{"formula": "clean Cu(111)", "case": "HfCl4 adsorbed on a full inhibitor layer of thiophene (bound by thiophene → C4H3S* + ½ H2; 4.7 per nm²), 1.48 nm² of surface per supercell", "xc": "optB88-vdW//r2SCAN+rVV10", "remark": "not checked against measurements", "energy of molecular adsorption, with negative values meaning bound [eV]": -0.50}
{"formula": "ruthenium (0001) surface with an ordered (2×2) oxygen adlayer in hcp hollows at 1/4 monolayer coverage", "case": "bis(ethylcyclopentadienyl)ruthenium adsorbed on a full inhibitor layer of (dimethylamino)trimethylsilane (bound by SiMe3(NMe2) → SiC3H9* + C2H6N*; 1.1 per nm²), less one molecule per cell,, 1.76 nm² of surface per supercell", "xc": "r2SCAN+rVV10", "remark": "not checked against measurements", "energy of molecular adsorption, with negative values meaning bound [eV]": -1.48}
{"formula": "a-HfO2 with a surface OH coverage of 6.7 per nm²", "case": "tetraisopropoxohafnium adsorbed on a full inhibitor layer of acetic acid (bound by AcOH + OH* → C2H3O2* + H2O; 6.7 per nm²), 1.19 nm² of surface per supercell", "xc": "HSE06-D3(BJ)//r2SCAN+rVV10", "remark": "not checked against measurements; crowded by its periodic images; one patch of a glass that a learned potential made", "energy of molecular adsorption, with negative values meaning bound [eV]": -1.07}
{"formula": "clean W(110)", "case": "SiH2I2 adsorbed on a full inhibitor layer of butanethiol (bound by BuSH → C4H9S* + ½ H2; 6.1 per nm²), less one molecule per cell,, 1.48 nm² of surface per supercell", "xc": "r2SCAN+rVV10", "remark": "not checked against measurements; the reference layer relaxed to a lower form", "energy of molecular adsorption, with negative values meaning bound [eV]": -0.41}
{"formula": "a-SiO2 with a surface OH coverage of 4.1 per nm²", "case": "H2O adsorbed on a full inhibitor layer of butyl(dimethylamino)dimethylsilane (bound by SiMe2(nBu)(NMe2) + H* → SiC6H15* + C2H7N; 2.1 per nm²), 1.45 nm² of surface per supercell", "xc": "HSE06-D3(BJ)//r2SCAN+rVV10", "remark": "r2SCAN+rVV10 missed its lab check on layers' densities and losses; one patch of a glass that a learned potential made; the slab has a lower form", "energy of molecular adsorption, with negative values meaning bound [eV]": -0.41}
{"formula": "(111) face of TiN with a complete NH adlayer in the bulk-continuation nitrogen sites", "case": "MoF6 adsorbed, 0.93 nm² of surface per supercell", "xc": "rev-vdW-DF2//r2SCAN+rVV10", "remark": "not checked against measurements; crowded by its periodic images; the adsorbed molecule is an ion", "energy of molecular adsorption, with negative values meaning bound [eV]": -1.62}
{"formula": "amorphous MoO3 with an OH density of 4.1 nm⁻², as a model of native Mo oxide", "case": "bis(ethylcyclopentadienyl)ruthenium adsorbed on a full inhibitor layer of aniline (bound by aniline + OH* → C6H6N* + H2O; 2.7 per nm²), less one molecule per cell,, 1.46 nm² of surface per supercell", "xc": "optB88-vdW//r2SCAN+rVV10", "remark": "not checked against measurements; one patch of a glass that a learned potential made", "energy of molecular adsorption, with negative values meaning bound [eV]": -1.25}
{"formula": "clean Mo(110)", "case": "MoF6 adsorbed on a full inhibitor layer of acetylacetone (enol) (bound by Hacac → C5H7O2* + ½ H2; 3.3 per nm²), 1.54 nm² of surface per supercell", "xc": "rev-vdW-DF2//r2SCAN+rVV10", "remark": "not checked against measurements; the adsorbed precursor is ionized, so this holds only at about one per cell", "energy of molecular adsorption, with negative values meaning bound [eV]": -1.38}
{"formula": "a-Al2O3 with a surface OH coverage of 7.2 per nm²", "case": "MoO2Cl2 adsorbed on a full inhibitor layer of butanoic acid (bound by nPrCOOH + OH* → C4H7O2* + H2O; 4.5 per nm²), less one molecule per cell,, 1.11 nm² of surface per supercell", "xc": "ωB97M-V//r2SCAN+rVV10", "remark": "not checked against measurements; one patch of a glass that a learned potential made; the reference layer relaxed to a lower form; the slab has a lower form", "energy of molecular adsorption, with negative values meaning bound [eV]": -1.21}
{"formula": "NH2/NH-terminated amorphous Si3N4 (4.3 NH2/nm², 4.3 NH/nm²)", "case": "bis(ethylcyclopentadienyl)ruthenium adsorbed on a full inhibitor layer of (3-aminopropyl)triethoxysilane (bound by APTES → SiC9H22NO3* + H*; 1.7 per nm²), 1.16 nm² of surface per supercell", "xc": "optB88-vdW//r2SCAN+rVV10", "remark": "not checked against measurements; one patch of a glass that a learned potential made; the reference layer relaxed to a lower form; the slab has a lower form", "energy of molecular adsorption, with negative values meaning bound [eV]": -1.18}